- clean ruthenium (0001) surface, reaction EtOH → OEt* + H* (by O-H scission; EtOH = ethanol), simulation cell cross-section 1.01 nm²: r²SCAN+rVV10 qB(reacting O, TS) from Bader charge analysis -1.03 e, qB(reacting H, TS) from Bader charge analysis 0.10 e
- the reaction MoO2Cl* → MoOCl* + O* on Si-terminated tetragonal MoSi2(112): RPBE//rev-vdW-DF2 (remark: this method puts whole depositions too far uphill; the surface itself rearranges) ΔrE for separately adsorbed species -0.04 eV
- a-InGaZnO (In:Ga:Zn = 2:2:1), Ga atom (neighbours O at 1.79, 1.87, 1.88 and 2.00 Å; nearest metal Ga at 2.84 Å; 3.25 Å from the defect) at interstitial H (charge +1; as a hydroxyl; nearest metals Ga at 2.3 Å, Zn at 2.5 Å, Zn at 2.9 Å, In at 3.0 Å and In at 3.1 Å): r2SCAN (remark: not checked against measurements; a learned potential made the glass; without the cell's charged background, about 0.2 eV higher per unit of positive charge; with the core hole its sign may differ) initial-state chemical shift of the Ga 1s binding energy from its mean in the defect-free film 0.13 eV, initial-state chemical shift of the Ga 1s XPS binding energy from the same atom's defect-free value 0.42 eV
- wurtzite GaN with Sc on 33.3% of the cation sites, with the dopants filling whole columns along c, stress-free, Ga32Sc16N48 cell: r²SCAN+rVV10 (remark: not checked against measurements) k_t² 8.2 %